| compound | space group | case | theory | remark | result |
|---|---|---|---|---|---|
| Mn3Co | P63/mmc | under 2 GPa pressure | r2SCAN | - | elastic stiffness coefficient c33 609.3 GPa; elastic stiffness coefficient c44 157.8 GPa; ν (Hill average) 0.282; polycrystalline longitudinal elastic wave velocity v_l 7.599 km/s; polycrystalline transverse sound velocity 4.187 km/s; elastic Debye temperature θ_D 641.4 K |
| NaScPb2O6 | R3 | - | PBEsol | - | elastic stiffness coefficient c33 154.5 GPa; elastic stiffness coefficient c44 50.71 GPa; ν (Hill average) 0.304; polycrystalline longitudinal elastic wave velocity v_l 4.961 km/s; polycrystalline transverse sound velocity 2.630 km/s; elastic Debye temperature θ_D 369.0 K |
| VSn2Se6 | P-31m | - | rVV10 | not the ground state; doubtful | elastic stiffness coefficient c33 40.72 GPa; elastic stiffness coefficient c44 7.76 GPa; ν (Hill average) 0.326 |
| Pd15AgSn4 | P4/mmm | - | PBEsol | - | elastic stiffness coefficient c33 220.8 GPa; elastic stiffness coefficient c44 74.94 GPa; ν (Hill average) 0.367; polycrystalline longitudinal elastic wave velocity v_l 4.617 km/s; polycrystalline transverse sound velocity 2.119 km/s; elastic Debye temperature θ_D 284.7 K |
| Sc2Y2GaN5 | R-3m | - | HSE06 | - | elastic stiffness coefficient c33 405.2 GPa; elastic stiffness coefficient c44 103.5 GPa; ν (Hill average) 0.283; polycrystalline longitudinal elastic wave velocity v_l 7.687 km/s; polycrystalline transverse sound velocity 4.227 km/s; elastic Debye temperature θ_D 610.0 K |
| KHF2 | P63/mmc | in the TlHF2 lattice | Hartree-Fock | - | elastic stiffness coefficient c33 23.84 GPa; elastic stiffness coefficient c44 3.31 GPa; ν (Hill average) 0.166; polycrystalline longitudinal elastic wave velocity v_l 2.619 km/s; polycrystalline transverse sound velocity 1.658 km/s; elastic Debye temperature θ_D 192.4 K |
| Ba4SbTe2I | I4/mmm | - | vdW-DF-cx | - | elastic stiffness coefficient c33 71.34 GPa; elastic stiffness coefficient c44 8.99 GPa; ν (Hill average) 0.269; polycrystalline longitudinal elastic wave velocity v_l 3.223 km/s; polycrystalline transverse sound velocity 1.812 km/s; elastic Debye temperature θ_D 171.7 K |
| YIn2AlN4 | P4/mmm | - | PBEsol | - | elastic stiffness coefficient c33 309.3 GPa; elastic stiffness coefficient c44 131.7 GPa; ν (Hill average) 0.233; polycrystalline longitudinal elastic wave velocity v_l 7.064 km/s; polycrystalline transverse sound velocity 4.170 km/s; elastic Debye temperature θ_D 596.5 K |
| ScPd6In2 | P-62m | - | r2SCAN | - | elastic stiffness coefficient c33 156.8 GPa; elastic stiffness coefficient c44 30.31 GPa; ν (Hill average) 0.378; polycrystalline longitudinal elastic wave velocity v_l 4.274 km/s; polycrystalline transverse sound velocity 1.893 km/s; elastic Debye temperature θ_D 249.2 K |
| C4Cl3CoO4Ge | R3 | - | rVV10 | - | elastic stiffness coefficient c33 27.78 GPa; elastic stiffness coefficient c44 5.00 GPa; ν (Hill average) 0.326 |
| Ti2In3 | P4/m | - | HSE06 | - | elastic stiffness coefficient c33 147.5 GPa; elastic stiffness coefficient c44 69.58 GPa; ν (Hill average) 0.265; polycrystalline longitudinal elastic wave velocity v_l 4.784 km/s; polycrystalline transverse sound velocity 2.704 km/s; elastic Debye temperature θ_D 331.7 K |
| MgNi5Sn | P4/mmm | - | HSE06 | - | elastic stiffness coefficient c33 209.2 GPa; elastic stiffness coefficient c44 78.45 GPa; ν (Hill average) 0.331 |
| MgPd5Ga2 | I4/mmm | in the MgPd5Cd2 lattice | r2SCAN | - | elastic stiffness coefficient c33 108.6 GPa; elastic stiffness coefficient c44 51.97 GPa; ν (Hill average) 0.345; polycrystalline longitudinal elastic wave velocity v_l 3.864 km/s; polycrystalline transverse sound velocity 1.879 km/s; elastic Debye temperature θ_D 249.0 K |
| ZrFeC2 | P4/nmm | - | PBEsol | - | elastic stiffness coefficient c33 538.5 GPa; elastic stiffness coefficient c44 95.64 GPa; ν (Hill average) 0.291; polycrystalline longitudinal elastic wave velocity v_l 7.915 km/s; polycrystalline transverse sound velocity 4.299 km/s; elastic Debye temperature θ_D 663.5 K |
| Lu2ScInN | P4/mmm | - | PBEsol | - | elastic stiffness coefficient c33 212.4 GPa; elastic stiffness coefficient c44 82.12 GPa; ν (Hill average) 0.197; polycrystalline longitudinal elastic wave velocity v_l 4.855 km/s; polycrystalline transverse sound velocity 2.982 km/s; elastic Debye temperature θ_D 367.4 K |
| W4AlGeC2 | P-6m2 | - | HSE06 | - | elastic stiffness coefficient c33 394.2 GPa; elastic stiffness coefficient c44 110.5 GPa; ν (Hill average) 0.306; polycrystalline longitudinal elastic wave velocity v_l 5.251 km/s; polycrystalline transverse sound velocity 2.777 km/s; elastic Debye temperature θ_D 391.1 K |
| In3Cu2Co2Sb3 | P3m1 | - | PBEsol | - | elastic stiffness coefficient c33 127.1 GPa; elastic stiffness coefficient c44 48.61 GPa; ν (Hill average) 0.328; polycrystalline longitudinal elastic wave velocity v_l 4.103 km/s; polycrystalline transverse sound velocity 2.078 km/s; elastic Debye temperature θ_D 260.2 K |
| Co4ZnGaN2 | P-6m2 | - | r2SCAN | - | elastic stiffness coefficient c33 387.0 GPa; elastic stiffness coefficient c44 83.87 GPa; ν (Hill average) 0.307; polycrystalline longitudinal elastic wave velocity v_l 6.272 km/s; polycrystalline transverse sound velocity 3.309 km/s; elastic Debye temperature θ_D 510.6 K |
| Hf2AlC | P63/mmc | in the Ta2AlC lattice | PBEsol | - | elastic stiffness coefficient c33 390.1 GPa; elastic stiffness coefficient c44 151.5 GPa; ν (Hill average) 0.262; polycrystalline longitudinal elastic wave velocity v_l 6.038 km/s; polycrystalline transverse sound velocity 3.430 km/s; elastic Debye temperature θ_D 469.8 K |
| MgY3Al2 | P4/mmm | - | r2SCAN | - | elastic stiffness coefficient c33 75.84 GPa; elastic stiffness coefficient c44 65.28 GPa; ν (Hill average) 0.237; polycrystalline longitudinal elastic wave velocity v_l 5.263 km/s; polycrystalline transverse sound velocity 3.090 km/s; elastic Debye temperature θ_D 350.3 K |
| Ta4Mo3 | P6/mmm | - | HSE06 | - | elastic stiffness coefficient c33 360.5 GPa; elastic stiffness coefficient c44 41.59 GPa; ν (Hill average) 0.370; polycrystalline longitudinal elastic wave velocity v_l 4.813 km/s; polycrystalline transverse sound velocity 2.187 km/s; elastic Debye temperature θ_D 283.6 K |
| HfAlN | P4/nmm | - | PBEsol | - | elastic stiffness coefficient c33 139.4 GPa; elastic stiffness coefficient c44 73.31 GPa; ν (Hill average) 0.230; polycrystalline longitudinal elastic wave velocity v_l 5.351 km/s; polycrystalline transverse sound velocity 3.170 km/s; elastic Debye temperature θ_D 441.3 K |
| Rb3K2LiAs2 | R-3m | in the Rb3K2LiSb2 lattice | HSE06 | - | elastic stiffness coefficient c33 12.40 GPa; elastic stiffness coefficient c44 3.24 GPa; ν (Hill average) 0.250; polycrystalline longitudinal elastic wave velocity v_l 2.279 km/s; polycrystalline transverse sound velocity 1.316 km/s; elastic Debye temperature θ_D 127.1 K |
| CuAu2Sn4 | R-3m | - | PBEsol | - | elastic stiffness coefficient c33 124.2 GPa; elastic stiffness coefficient c44 22.66 GPa; ν (Hill average) 0.392; polycrystalline longitudinal elastic wave velocity v_l 3.332 km/s; polycrystalline transverse sound velocity 1.405 km/s; elastic Debye temperature θ_D 168.0 K |